Task: estimate the DFT (r2SCAN) result for a neutral Ta vacancy defect in trigonal TiTa₂Ru₆Al₃ intermetallic in P3̄m1 (36-atom supercell).
Answer: mean outward displacement of first-shell atoms from the defect site -0.053 Å and maximum change in position of a host atom 0.105 Å

Q: What does DFT (PBEsol) give for Ti on the Zr site in orthorhombic ZrPd₃Ge₂ (zirconium palladium germanide) in Pmc2₁ (1 out of 4)?
A: The density of states within about 0.4 eV of the Fermi energy is 0.601 states/eV per atom.

Task: estimate the DFT (r2SCAN) result for cubic LaAgZn₂ intermetallic in Fm3̄m.
Answer: computed E_gap 0.00 eV

Task: estimate the DFT (PBEsol) result for neutral antisite Sc on the Pd sublattice in cubic Sc₂PdAg intermetallic in Fm3̄m (32-atom supercell).
Answer: density of states within about 0.4 eV of the Fermi energy 0.930 states/eV per atom

Task: estimate the BLYP result for the (0001) surface of hexagonal V₃Zn₃Al intermetallic in P6₃/m (film thickness 10.9 Å).
Answer: density of states within about 0.2 eV of the Fermi energy 0.798 states/eV per atom

Task: estimate the DFT (PBEsol) result for the (0 0 1) surface of monoclinic Fe₂Pd₈Al intermetallic in C2/m (film thickness 11.6 Å).
Answer: magnetic moment per atom 0.74 μB per atom

Q: What does PBEsol+D3(BJ) give for neutral antisite Ga on the Al sublattice (next to 1 As and 3 P) in orthorhombic GaAl₃P₃As in Amm2 (32-atom supercell)?
A: The computed largest energy gap near the Fermi level is 1.169 eV and the computed energy gap between occupied and unoccupied states is 1.169 eV.

Task: estimate the HSE03 result for the (1 1 0) surface of monoclinic Ag₂PbBr₄ (silver lead bromide) in C2/m (film thickness 12.7 Å).
Answer: computed lowest direct bandgap 3.452 eV

Task: estimate the SevenNet-0 (machine-learned potential) result for tetragonal Pd₄Pt₂AlIn intermetallic in I4/mmm.
Answer: average volume per atom 15.8 Å^3/atom

Task: estimate the hybrid DFT (HSE06) result for a neutral Zr vacancy defect in rhombohedral Hf₃Zr₃TaN₈ (hafnium zirconium tantalum nitride) in R3̄m (30-atom supercell).
Answer: density of states within about 0.4 eV of the Fermi energy 0.163 states/eV per atom

Q: What does v2-sregTM give for a (112̄0)-oriented film of TiAuAl intermetallic (t ≈ 11 Å, outermost Al atoms replaced with Sn)?
A: The magnetic moment per atom is 0.09 μB per atom.

Q: What does DFT (PBEsol) give for a neutral F vacancy in a sheet of YFBr2 (36-atom cell)?
A: The ionization potential (IP) is 4.00 eV.

Q: What does AM05 give for Cl substituting for C in 3C-SiC in F-43m (1 in 27) (remark: doubtful)?
A: The net spin magnetisation per cell is 0.006 μB and the maximum local spin moment is 0.000 μB.

Task: estimate the PET-MAD-S 1.6+D3(BJ) (machine-learned potential) result for neutral antisite Se on the S sublattice (site 1 of 3) in trigonal Hf₂SnS₃Se₃ in P3m1 (63-atom supercell, referenced to the pure elements).
Answer: formation enthalpy 0.53 eV

Task: estimate the DFT (r2SCAN) result for a neutral Au vacancy defect in cubic HfAuAl intermetallic in F4̄3m (48-atom supercell).
Answer: mean outward displacement of first-shell atoms from the defect site -0.141 Å and maximum change in position of a host atom 0.355 Å

Task: estimate the DFT (PBEsol) result for a neutral O vacancy defect (site 5 of 5) in rhombohedral Sc₂Zn₂O₅ (scandium zinc oxide) in R3m (36-atom supercell, referenced to the pure elements).
Answer: formation enthalpy 5.15 eV

Q: What does DFT (PBEsol) give for the (0 0 1) surface of monoclinic Pt₅Ni₇ intermetallic in C2/m (film thickness 11.0 Å)?
A: The vacuum work function is 5.27 eV.

Task: estimate the DFT (r2SCAN) result for a neutral N vacancy in Sr5IrSnN2 in P4/mmm (36-atom cell, from the pure elements) (remark: not the ground state).
Answer: formation enthalpy 2.51 eV

Q: What does DFT (PBEsol) give for monoclinic KHO(0 1 0) surface in P2₁/c (film thickness 9.8 Å)?
A: The ionization potential (IP) is 3.97 eV.

Task: estimate the PBEsol+D3(BJ) result for the (0 0 1) surface of orthorhombic CaMgS₂ (calcium magnesium sulfide) in Cmcm (film thickness 13.7 Å).
Answer: ionization potential (IP) 5.15 eV

Task: estimate the DFT (PBEsol) result for N substituting for O in SrHOBr in C2/m (1 in 8).
Answer: ΔE_sub 5.33 eV

Q: What does DFT (r2SCAN) give for monoclinic Zr₂Fe₂Cu intermetallic in C2/c?
A: The average distance from Zr to its 15 nearest neighbors is 2.977 Å.

Q: What does hybrid DFT (HSE06) give for Ni on the Rh site in hexagonal BaRh₃B₂ (barium rhodium boride) in P6/mmm (1 out of 18)?
A: The density of states within about 0.4 eV of the Fermi energy is 0.232 states/eV per atom.

Task: estimate the SOGGA result for In substituting for Sn in PtAu2Sn3 in R-3c (1 in 12).
Answer: density of states within about 0.4 eV of the Fermi energy 0.395 states/eV per atom

Q: What does DFT (LDA) give for a neutral Al vacancy in MgHfAl2 in P4/mmm (32-atom cell)?
A: The density of states within about 0.4 eV of the Fermi energy is 0.353 states/eV per atom.

Task: estimate the DFT (PBEsol) result for a neutral Li interstitial in monoclinic H₂MnAsO₅ in C2/c (36-atom supercell) (remark: not the ground state).
Answer: net spin magnetisation per cell 17 μB and maximum local spin moment 3.731 μB

Q: What does vdW-DF-cx give for orthorhombic Hf₂ZrTi₃In₂ intermetallic in Fmmm?
A: The computed E_gap is 0.00 eV.

Task: estimate the MS1 result for monoclinic KLi₂LuSb₂ (potassium lithium lutetium antimonide) in C2/m.
Answer: orientationally averaged effective hole mass (harmonic average) 0.401 m_0

Q: What does WC give for the (101) surface of Pt2Ag3 in I4/mmm (8.3 Å film)?
A: The density of states within about 0.2 eV of the Fermi energy is 0.576 states/eV per atom.

Task: estimate the DFT (LDA) result for a nanosheet of Cu₂MoCl₆ (copper molybdenum chloride).
Answer: vacuum work function 5.88 eV

Task: estimate the HLE17 result for L21 TiNi₂Ga.
Answer: density of states within about 0.2 eV of the Fermi energy 0.895 states/eV per atom and avg. Fermi velocity vF 2.644 10⁵ m/s

Q: What does DFT (PBEsol) give for Hf substituting for Pu (6-fold site) in Pu5Os3 in C2/c (1 in 20)?
A: The lattice parameter a is 12.00 Å, the lattice constant b is 10.59 Å, the cell parameter along the c axis is 5.751 Å, the average distance from the impurity site to the 6 nearest atoms is 2.815 Å and the change in average atomic volume is 0.101 %.